## GdPPt, (11-20)-cut slab, about 10 Å thick, with La for the outermost Gd
PBEsol+U+D3(BJ) results
net moment: 1.42 μB/atom

## GaHf2N [R3m, #160]
PBEsol results
remark: without LO-TO splitting
top optical phonon: 545 cm-1

## AgAu2CuO4 [P2_1/m, #11]
LDA results
remark: doubtful: it includes the strain energy of another functional's geometry
energy of formation: -0.27 eV/atom

## SiTe2 (silicon ditelluride), neutral tellurium-site vacancy (site 2 of 2) in a sheet, 24-atom cell
r2SCAN results
ionization energy: 5.37 eV